{"compound": "hexagonal NbW2CN2", "space_group": "P-6m2, No. 187", "system": "-2.4% strain applied along the [0001] axis", "method": "DFT (LDA)", "mean transverse strain ε_trans [%]": 0.581}
{"compound": "Al4P3As", "space_group": "R3m", "system": "-1% uniaxial strain along [1-100]", "method": "DFT (PBE)", "mean transverse strain ε_trans [%]": 0.251}
{"compound": "trigonal Ti5NbC3N3", "space_group": "P3m1, No. 156", "system": "-1% strain applied along the [1-100] axis", "method": "DFT (PBE)", "mean transverse strain ε_trans [%]": 0.223}
{"compound": "hollandite KIr4O8", "space_group": "I4/m, No. 87", "system": "+1% strain applied along the [001] axis", "method": "DFT (PBE)", "mean transverse strain ε_trans [%]": -0.330}
{"compound": "wurtzite copper(I) chloride", "system": "-2% strain applied along the [1-100] axis", "method": "DFT (PBE)", "mean transverse strain ε_trans [%]": 0.760}
{"compound": "tetragonal ordered PbSe0.5Te0.5", "space_group": "P4/mmm, No. 123", "system": "+1.5% strain applied along the [110] axis", "method": "DFT (PBE)", "mean transverse strain ε_trans [%]": -0.106}
{"compound": "trigonal lanthanum lutetium oxide", "space_group": "P3m1, No. 156", "system": "+0.75% strain applied along the [11-20] axis", "method": "DFT (PBEsol)", "mean transverse strain ε_trans [%]": -0.346}
{"compound": "rhombohedral ordered CuIn0.5Al0.5O2", "space_group": "R-3m, No. 166", "system": "+3% strain applied along the [0001] axis", "method": "DFT (PBEsol)", "remark": "doubtful", "mean transverse strain ε_trans [%]": -1.093}